orthorhombic LiBF4 [Cmcm, orthorhombic] by DFT-HSE06 => density 2.318 g/cm³, mean distance to the nearest neighbour 1.489 Å, lattice constant a 6.195 Å, lattice constant b 7.215 Å, lattice constant c 6.011 Å, mean distance from the Li site to its 8 nearest neighbours 2.317 Å [lab value: LiBF4 (P3121): density 1.967 g/cm³]
rhombohedral HgGa4Bi4Se [R3m, rhombohedral] by DFT-r2SCAN => density 7.318 g/cm³, mean distance to the nearest neighbour 2.685 Å, lattice constant a 4.485 Å, lattice constant c 54.48 Å, mean distance from the Bi site to its 4 nearest neighbours 2.751 Å
tetragonal Zr6Ti4CuAg [I4/mmm, tetragonal] by DFT-r2SCAN => density 6.363 g/cm³, mean distance to the nearest neighbour 2.986 Å, lattice constant a 4.393 Å, lattice constant c 24.62 Å, mean distance from Ag to its 12 nearest neighbours 3.005 Å, mean distance from Cu to its 12 nearest neighbours 3.005 Å
hexagonal SrO [P63/mmc, hexagonal] by DFT-r2SCAN => density 5.087 g/cm³, mean distance to the nearest neighbour 2.570 Å, lattice constant a 3.547 Å, lattice constant c 6.209 Å, mean distance from the Sr site to its 6 nearest neighbours 2.570 Å [lab value: SrO (rock salt, Fm-3m): density 5.009 g/cm³ (polycrystal)]
rhombohedral CsGeF3 [R3c, rhombohedral] by DFT-r2SCAN => density 3.979 g/cm³, mean distance to the nearest neighbour 2.095 Å, lattice constant a 7.030 Å, lattice constant c 15.36 Å, mean distance from the Ge site to its 6 nearest neighbours 2.462 Å
tetragonal Li2CdI4 [I-42m, tetragonal] by DFT-HSE06 => density 3.935 g/cm³, mean distance to the nearest neighbour 2.784 Å, lattice constant a 6.518 Å, lattice constant c 12.59 Å, mean distance from the Li site to its 4 nearest neighbours 2.779 Å
B3 BeS by DFT-r2SCAN => density 2.364 g/cm³, mean distance to the nearest neighbour 2.108 Å, lattice constant a 4.869 Å, shortest distance from Be to another atom 2.108 Å [lab value: density 2.37 g/cm³ (cubic, theoretical density), a = 4.85 Å (zincblende, 298 K)]
cubic HfMnPtRh [F-43m, cubic] by DFT-r2SCAN => density 13.60 g/cm³, mean distance to the nearest neighbour 2.762 Å, lattice constant a 6.379 Å, mean distance from the Pt site to its 8 nearest neighbours 2.762 Å
tetragonal ReNi8 [I4/mmm, tetragonal] by DFT-r2SCAN => density 11.16 g/cm³, mean distance to the nearest neighbour 2.466 Å, lattice constant a 7.426 Å, lattice constant c 3.540 Å, mean distance from the Ni site to its 12 nearest neighbours 2.485 Å
monoclinic ordered K2S0.5Se0.5 [C2/m, monoclinic] by rVV10 => density 2.466 g/cm³, mean distance to the nearest neighbour 3.040 Å, lattice constant a 10.48 Å, lattice constant b 4.360 Å, lattice constant c 8.722 Å, β of the conventional cell 115.3 °
tetragonal Zn4Hf4Bi3Sb [I4mm, tetragonal] by DFT-r2SCAN => density 10.86 g/cm³, mean distance to the nearest neighbour 2.854 Å, lattice constant a 6.148 Å, lattice constant c 13.95 Å, mean distance from Bi to its 9 nearest neighbours 3.069 Å, mean distance from Sb to its 9 nearest neighbours 3.036 Å
Co3NiF4Br4 [Cm] by r²SCAN+rVV10 => density 4.740 g/cm³, mean distance to the nearest neighbour 2.177 Å, lattice constant a 11.26 Å, lattice constant b 6.904 Å, lattice constant c 6.771 Å, β of the conventional cell 122.9 °